According to DFT (r2SCAN), neutral interstitial nitrogen in Ti2Zr3HfN6 [Cm, #8] (36-atom cell, from the pure elements) (remark: doubtful: it includes the strain energy of another functional's geometry) has an E_form of 3.14 eV.
At the SevenNet-l3i5 (machine-learned potential) level, a neutral lattice vacancy in diamond-cubic Ge (32-atom cell, from the pure elements) shows an E_form of 1.49 eV. As measured, Ge (Fd-3m) has a vacancy formation energy of 2.01 eV (from quenched-in thermal acceptors, quenching and annealing).
According to DFT (PBEsol), a neutral missing germanium atom (site 4 of 5) in Ge5Sn [P3m1, #156] (24-atom cell, Sn-rich) has an E_form of 2.23 eV.
According to DFT (r2SCAN), a neutral Nb vacancy in Ta3Nb2C5 [R-3m] (40-atom cell, from the pure elements) has an E_form of 4.21 eV.
At the PW91 level, a neutral O vacancy (site 1 of 2) in SiO2 [Pna21] (24-atom cell, O-rich) (remark: doubtful: it includes the strain energy of another functional's geometry) shows an E_form of 4.91 eV.
At the DFT (r2SCAN) level, a neutral missing silicon atom (site 6 of 7) in CSi7 [P1, #1] (under -0.75% of biaxial strain in the (001) plane (on the ordered crystal's own axes), 32-atom cell, C-rich) (remark: doubtful: it includes the strain energy of another functional's geometry) shows an E_form of 2.57 eV.
At the PET-OMat-S+D3(BJ) (machine-learned potential) level, a neutral Te-on-Se antisite (next to 3 Mo) in WMoSe2Te2 [P3m1] (24-atom cell, from the pure elements) shows an E_form of 0.62 eV.
At the DFT (LDA) level, a neutral lithium interstitial in InSc5N6 [P-3m1, #164] (36-atom cell, from the pure elements) (remark: doubtful: it includes the strain energy of another functional's geometry) shows an E_form of 1.76 eV.
According to DFT (r2SCAN), a neutral missing tin atom in SnNaSb [P6_3mc, #186] (24-atom cell, from the pure elements) (remark: doubtful) has an E_form of 1.33 eV.
At the DFT (PBE) level, a neutral missing oxygen atom (site 1 of 2) in ordered Ba0.5Ca0.5WO4 [I-4, #82] (24-atom cell, from the pure elements) shows an E_form of 5.44 eV.
According to AM05, a neutral missing selenium atom in ordered ZnS0.5Se0.5 [R3m, #160] (28-atom cell, from the pure elements) (remark: doubtful: it includes the strain energy of another functional's geometry) has an E_form of 3.04 eV.
According to PET-OMat-S (machine-learned potential), neutral interstitial copper in CuSrP [P6_3/mmc, #194] (24-atom cell, from the pure elements) (remark: doubtful) has an E_form of 2.36 eV.